DFT results

calcium iodide CaI2 in Pnma | HSE06 hybrid DFT | computed Eg: 4.81 eV [measured: CaI2 (P-3m1): band gap 6.0 eV]